Calculations on PbZrHf2O8 (space group I-4) with r2SCAN (remark: doubtful: the cell and its end members may not have kept one structure) yield an energy of mixing from Zr3PbO8 and Hf3PbO8 in the I-42m structure of -0.446 meV/atom.